{"formula": "CaLiAs", "sg": "P-62m", "xc": "r2SCAN+rVV10", "net spin moment [Bohr magnetons per atom]": 0.00}
{"formula": "Hf3ZrC4", "sg": "Pm-3m", "xc": "DFT (r2SCAN)", "net spin moment [Bohr magnetons per atom]": 0.00}